Computed values

When an O vacancy with 2 N in place of 2 O beside it near the interface of amorphous SiO2 on amorphous InGaZnO4 (1.6 Å into the amorphous SiO2 from interface 1) is calculated with r²SCAN (remark: one site in one model; a metastable level in HSE06; includes a wider rearrangement of the stack; the same calculation in HSE06 missed its lab check), the E$_t$ − E$_v$ (+3/+2), a-InGaZnO$_4$ is 1.23 eV and the E$_t$ − E$_v$ (+2/+1), a-InGaZnO$_4$ is 0.59 eV.

We ran HSE on C on O's site with added H near the interface of amorphous HfO2 on amorphous InGaZnO4 (3.7 Å into the amorphous InGaZnO4 from interface 2) (remark: one site in one model; the glass itself may hold the carrier; the passivant doesn't stay bonded at the defect; includes a wider rearrangement of the stack; its depth differs with its charge; this method missed its lab check) and found that its E$_t$ − E$_v$ (+7/+5), a-InGaZnO$_4$ is 2.51 eV.

We ran HISS on N_O-F complex near the a-Al$_2$O$_3$/a-InGaZnO$_4$ interface (2.5 Å into the amorphous InGaZnO4 from interface 1) (remark: one site in one model; a metastable level in HSE06; the glass itself may hold the carrier; includes a wider rearrangement of the stack; the same calculation in HSE06 missed its lab check) and found that its E$_t$ − E$_v$ (+3/+2), a-InGaZnO$_4$ is 3.47 eV.